low-density amorphous InGaZnO$_4$ (4.75 g/cm³), O atom (neighbours Zn at 1.96 Å (which has 4 O), Zn at 2.02 Å (4 O), In at 2.12 Å (3 O), Zn at 2.13 Å (4 O); 3.42 Å from the defect) at an O vacancy (charge +1; the missing O was bonded to 1 In, 1 Ga and 1 Zn; nearest metals In at 1.8 Å, Zn at 2.0 Å, Ga at 2.8 Å, In at 3.6 Å and Zn at 4.0 Å) | DFT-r2SCAN (remark: a learned potential made the glass; this form is never the stable one in HSE06) | site-projected s spin magnetisation (PAW sphere): 0.006 electrons | l = 1 projected spin population in the atom's PAW augmentation sphere: 0.098 electrons